DFT results

Formula & Symmetry & Case & Theory & Result \\
\hline
MgCaSrBaSi$_2$O$_8$ & P3m1, No. 156 & - & DFT-r2SCAN & volume 12.7 Å³ per atom \\
LaOsAl2 & Cmcm & (010) surface & RPBE & adsorption energy of N by RPBE -0.84 eV \\